Simulation summary

[HISS] a Ge dangling bond (backed by two Ge and one O) near the interface of Al2O3 on Ge(001), 0.3 Å into the Ge from interface 2, the lower (001) face of Ge against Al2O3, total charge 0, reaction: Ge• + H2 → Ge-H + H (remark: one path at one site in one model; an end point may not be fully relaxed; not checked against measurements): reaction energy from isolated reactants to isolated products = 1.49 eV
[HSE06] near-interface Si dangling bond with three Si back-bonds at SiO₂/Si(001) in model 3, 0.8 Å into the Si from interface 2, total charge 0, reaction: Si• + HF → Si-F + H (remark: one path at one site in one model; not checked against measurements): reaction energy from isolated reactants to isolated products = 0.45 eV
[r²SCAN+rVV10] germanium dangling bond with two Si back-bonds and one Ge back-bond near the SiO₂/Si₀.₅Ge₀.₅(001) interface, Si₀.₅Ge₀.₅ relaxed, 0.5 Å into the Si0.5Ge0.5 from interface 2, total charge 0, reaction: Ge• + HCl → Ge-Cl + H (remark: one path at one site in one model; not checked against measurements): reaction energy from isolated reactants to isolated products = 0.95 eV
[r²SCAN+rVV10] SiO2 on Si0.75Ge0.25(110) strained to Si, Si dangling bond (backed by three Si, a centre of the Pb family) near the interface, 0.7 Å into the Si0.75Ge0.25 from interface 2, total charge 0, reaction: Si• + HF → Si-F + H (remark: one path at one site in one model; not checked against measurements): reaction energy from isolated reactants to isolated products = 0.41 eV
[RPBE] an As dangling bond (backed by one As, one Ga and one In) near the interface of Al2O3 on As-terminated In0.5Ga0.5As(001), 1.4 Å into the In0.5Ga0.5As from interface 2, the lower As-terminated (001) face of In0.5Ga0.5As against Al2O3, total charge 0, reaction: As-H + HF → As-F + H2 (remark: one path at one site in one model; not checked against measurements): reaction energy from isolated reactants to isolated products = 0.32 eV
[LC-ωPBE] Si dangling-bond defect of the Si_2O≡Si type near the interface of Al₂O₃ on Si(001), 0.6 Å into the Si from interface 1, the upper (001) face of Si against Al2O3, total charge 0, reaction: Si• + HCl → Si-Cl + H (remark: one path at one site in one model; not checked against measurements): reaction energy from isolated reactants to isolated products = 0.90 eV
[HISS] a Ge dangling bond (backed by two Ge and one Si) near the interface of SiO2 on relaxed Si0.25Ge0.75(001), 0.5 Å into the Si0.25Ge0.75 from interface 2, total charge 0, reaction: Ge• + H2 → Ge-H + H (remark: one path at one site in one model; the same calculation in HSE06 missed its lab check): reaction energy from isolated reactants to isolated products = 1.26 eV